First-principles data

With r²SCAN, we obtain for hexagonal intermetallic Sc6VBi2 (P-62m) a Drude plasma frequency of 1.49 eV, an rms Fermi velocity ⟨v_F²⟩^(1/2) of 1.83 ×10⁵ m/s, an electrical resistivity times electron MFP of 44.5 ×10⁻¹⁶ Ω m², a ħω_p,min of 1.03 eV, a highest plasma frequency ωp in any direction of 2.12 eV and a ρλ along the most favorable axis of 22.9 ×10⁻¹⁶ Ω m².

With r²SCAN, we obtain for monoclinic intermetallic Ba8RhPt2Ag (P2/m) a Drude plasma frequency of 1.58 eV, an rms Fermi velocity ⟨v_F²⟩^(1/2) of 3.53 ×10⁵ m/s, an electrical resistivity times electron MFP of 73.4 ×10⁻¹⁶ Ω m², a ħω_p,min of 1.37 eV, a highest plasma frequency ωp in any direction of 1.77 eV and a ρλ along the most favorable axis of 59.1 ×10⁻¹⁶ Ω m².

Calculations on tetragonal Yb3Cu2O4Br2 (I4/mmm) with r2SCAN+rVV10 yield a Drude plasma frequency of 2.13 eV, an rms Fermi velocity ⟨v_F²⟩^(1/2) of 1.27 ×10⁵ m/s, an electrical resistivity times electron MFP of 32.9 ×10⁻¹⁶ Ω m², a ħω_p,min of 0.07 eV, a highest plasma frequency ωp in any direction of 2.61 eV and a ρλ along the most favorable axis of 22.0 ×10⁻¹⁶ Ω m².

With r²SCAN, we obtain for LuPdZn (P-62m) a Drude plasma frequency of 3.99 eV, an rms Fermi velocity ⟨v_F²⟩^(1/2) of 4.05 ×10⁵ m/s, an electrical resistivity times electron MFP of 14.8 ×10⁻¹⁶ Ω m², a ħω_p,min of 3.49 eV, a highest plasma frequency ωp in any direction of 4.83 eV and a ρλ along the most favorable axis of 9.59 ×10⁻¹⁶ Ω m².

Calculations on orthorhombic strontium cobalt niobium nitride (SrCoNb2N4) (Cmcm) with r²SCAN yield a Drude plasma frequency of 1.20 eV, an rms Fermi velocity ⟨v_F²⟩^(1/2) of 2.43 ×10⁵ m/s, an electrical resistivity times electron MFP of 91.5 ×10⁻¹⁶ Ω m², a ħω_p,min of 0.57 eV, a highest plasma frequency ωp in any direction of 1.87 eV and a ρλ along the most favorable axis of 39.8 ×10⁻¹⁶ Ω m².

Calculations on monoclinic intermetallic Ir4Zn5Ga (C2/m) with r²SCAN yield a Drude plasma frequency of 4.50 eV, an rms Fermi velocity ⟨v_F²⟩^(1/2) of 6.81 ×10⁵ m/s, an electrical resistivity times electron MFP of 18.2 ×10⁻¹⁶ Ω m², a ħω_p,min of 4.12 eV, a highest plasma frequency ωp in any direction of 5.06 eV and a ρλ along the most favorable axis of 14.8 ×10⁻¹⁶ Ω m².

With r²SCAN, we obtain for monoclinic intermetallic Mg6In2Ga (C2/m) a Drude plasma frequency of 6.48 eV, an rms Fermi velocity ⟨v_F²⟩^(1/2) of 9.39 ×10⁵ m/s, an electrical resistivity times electron MFP of 11.7 ×10⁻¹⁶ Ω m², a ħω_p,min of 5.72 eV, a highest plasma frequency ωp in any direction of 6.88 eV and a ρλ along the most favorable axis of 10.6 ×10⁻¹⁶ Ω m².

Calculations on rhombohedral sodium vanadium chloride (NaV3Cl8) (R-3m) with r2SCAN+U+rVV10 yield a Drude plasma frequency of 0.39 eV, an rms Fermi velocity ⟨v_F²⟩^(1/2) of 0.87 ×10⁵ m/s, an electrical resistivity times electron MFP of 303 ×10⁻¹⁶ Ω m², a ħω_p,min of 0.30 eV, a highest plasma frequency ωp in any direction of 0.43 eV and a ρλ along the most favorable axis of 264 ×10⁻¹⁶ Ω m².

With r²SCAN, we obtain for Zr3Fe2Co (P4/mmm) a Drude plasma frequency of 4.77 eV, an rms Fermi velocity ⟨v_F²⟩^(1/2) of 4.27 ×10⁵ m/s, an electrical resistivity times electron MFP of 11.1 ×10⁻¹⁶ Ω m², a ħω_p,min of 4.50 eV, a highest plasma frequency ωp in any direction of 4.90 eV and a ρλ along the most favorable axis of 10.3 ×10⁻¹⁶ Ω m².

With r²SCAN, we obtain for orthorhombic yttrium rhodium iridium boride (Y2Rh3Ir2B4) (Fmmm) a Drude plasma frequency of 3.04 eV, an rms Fermi velocity ⟨v_F²⟩^(1/2) of 3.67 ×10⁵ m/s, an electrical resistivity times electron MFP of 21.3 ×10⁻¹⁶ Ω m², a ħω_p,min of 2.48 eV, a highest plasma frequency ωp in any direction of 3.58 eV and a ρλ along the most favorable axis of 16.3 ×10⁻¹⁶ Ω m².

With r²SCAN, we obtain for LaYZn2In2 (P-3m1) a Drude plasma frequency of 3.35 eV, an rms Fermi velocity ⟨v_F²⟩^(1/2) of 4.24 ×10⁵ m/s, an electrical resistivity times electron MFP of 21.7 ×10⁻¹⁶ Ω m², a ħω_p,min of 2.16 eV, a highest plasma frequency ωp in any direction of 3.81 eV and a ρλ along the most favorable axis of 17.9 ×10⁻¹⁶ Ω m².

With r²SCAN, we obtain for monoclinic intermetallic La3Cu4Zn2 (C2/m) a Drude plasma frequency of 4.33 eV, an rms Fermi velocity ⟨v_F²⟩^(1/2) of 4.83 ×10⁵ m/s, an electrical resistivity times electron MFP of 13.9 ×10⁻¹⁶ Ω m², a ħω_p,min of 3.68 eV, a highest plasma frequency ωp in any direction of 4.71 eV and a ρλ along the most favorable axis of 12.0 ×10⁻¹⁶ Ω m².

Calculations on monoclinic intermetallic Mg3AuGa3 (C2/m) with r²SCAN yield a Drude plasma frequency of 5.31 eV, an rms Fermi velocity ⟨v_F²⟩^(1/2) of 8.63 ×10⁵ m/s, an electrical resistivity times electron MFP of 16.4 ×10⁻¹⁶ Ω m², a ħω_p,min of 3.95 eV, a highest plasma frequency ωp in any direction of 7.02 eV and a ρλ along the most favorable axis of 10.4 ×10⁻¹⁶ Ω m².

With r²SCAN, we obtain for orthorhombic iridium indium boride (Ir3InB2) (Pmma) a Drude plasma frequency of 4.17 eV, an rms Fermi velocity ⟨v_F²⟩^(1/2) of 5.46 ×10⁵ m/s, an electrical resistivity times electron MFP of 16.5 ×10⁻¹⁶ Ω m², a ħω_p,min of 2.63 eV, a highest plasma frequency ωp in any direction of 5.24 eV and a ρλ along the most favorable axis of 10.6 ×10⁻¹⁶ Ω m².

Calculations on Ru3PtAl4 (Pmmm) with r²SCAN yield a Drude plasma frequency of 5.49 eV, an rms Fermi velocity ⟨v_F²⟩^(1/2) of 5.52 ×10⁵ m/s, an electrical resistivity times electron MFP of 11.2 ×10⁻¹⁶ Ω m², a ħω_p,min of 5.07 eV, a highest plasma frequency ωp in any direction of 5.81 eV and a ρλ along the most favorable axis of 9.71 ×10⁻¹⁶ Ω m².

Calculations on orthorhombic intermetallic Sc2Co3 (Immm) with r²SCAN yield a Drude plasma frequency of 3.04 eV, an rms Fermi velocity ⟨v_F²⟩^(1/2) of 3.01 ×10⁵ m/s, an electrical resistivity times electron MFP of 18.0 ×10⁻¹⁶ Ω m², a ħω_p,min of 1.90 eV, a highest plasma frequency ωp in any direction of 3.52 eV and a ρλ along the most favorable axis of 13.0 ×10⁻¹⁶ Ω m².

Calculations on cubic intermetallic Eu3Ni4Ga4 (I-43m) with r²SCAN yield a Drude plasma frequency of 1.89 eV, an rms Fermi velocity ⟨v_F²⟩^(1/2) of 1.90 ×10⁵ m/s and an electrical resistivity times electron MFP of 28.9 ×10⁻¹⁶ Ω m².

With r²SCAN, we obtain for trigonal intermetallic Ag2Au9Al4 (P-3m1) a Drude plasma frequency of 6.41 eV, an rms Fermi velocity ⟨v_F²⟩^(1/2) of 10.3 ×10⁵ m/s, an electrical resistivity times electron MFP of 12.8 ×10⁻¹⁶ Ω m², a ħω_p,min of 5.13 eV, a highest plasma frequency ωp in any direction of 6.97 eV and a ρλ along the most favorable axis of 11.2 ×10⁻¹⁶ Ω m².

Calculations on tetragonal intermetallic YSc5Rh4 (P4/mmm) with r²SCAN yield a Drude plasma frequency of 3.11 eV, an rms Fermi velocity ⟨v_F²⟩^(1/2) of 3.14 ×10⁵ m/s, an electrical resistivity times electron MFP of 17.7 ×10⁻¹⁶ Ω m², a ħω_p,min of 2.95 eV, a highest plasma frequency ωp in any direction of 3.18 eV and a ρλ along the most favorable axis of 17.5 ×10⁻¹⁶ Ω m².

Calculations on orthorhombic intermetallic TaNbFe (Ima2) with r²SCAN yield a Drude plasma frequency of 2.77 eV, an rms Fermi velocity ⟨v_F²⟩^(1/2) of 2.43 ×10⁵ m/s, an electrical resistivity times electron MFP of 17.0 ×10⁻¹⁶ Ω m², a ħω_p,min of 2.74 eV, a highest plasma frequency ωp in any direction of 2.83 eV and a ρλ along the most favorable axis of 16.6 ×10⁻¹⁶ Ω m².

Calculations on Zr3TaZn8 (R3m) with r²SCAN yield a Drude plasma frequency of 3.06 eV, an rms Fermi velocity ⟨v_F²⟩^(1/2) of 3.87 ×10⁵ m/s, an electrical resistivity times electron MFP of 21.4 ×10⁻¹⁶ Ω m², a ħω_p,min of 2.14 eV, a highest plasma frequency ωp in any direction of 3.43 eV and a ρλ along the most favorable axis of 17.1 ×10⁻¹⁶ Ω m².

Calculations on YPd6Cu5 (Cmmm) with r²SCAN yield a Drude plasma frequency of 4.19 eV, an rms Fermi velocity ⟨v_F²⟩^(1/2) of 6.43 ×10⁵ m/s, an electrical resistivity times electron MFP of 19.1 ×10⁻¹⁶ Ω m², a ħω_p,min of 3.83 eV, a highest plasma frequency ωp in any direction of 4.41 eV and a ρλ along the most favorable axis of 17.9 ×10⁻¹⁶ Ω m².

With r²SCAN, we obtain for tetragonal intermetallic WFeAl (I4mm) a Drude plasma frequency of 4.04 eV, an rms Fermi velocity ⟨v_F²⟩^(1/2) of 4.41 ×10⁵ m/s, an electrical resistivity times electron MFP of 13.6 ×10⁻¹⁶ Ω m², a ħω_p,min of 3.14 eV, a highest plasma frequency ωp in any direction of 4.43 eV and a ρλ along the most favorable axis of 11.1 ×10⁻¹⁶ Ω m².

With r²SCAN, we obtain for ScIrAs (P-62m) a Drude plasma frequency of 2.57 eV, an rms Fermi velocity ⟨v_F²⟩^(1/2) of 2.89 ×10⁵ m/s, an electrical resistivity times electron MFP of 25.0 ×10⁻¹⁶ Ω m², a ħω_p,min of 1.56 eV, a highest plasma frequency ωp in any direction of 3.88 eV and a ρλ along the most favorable axis of 12.9 ×10⁻¹⁶ Ω m².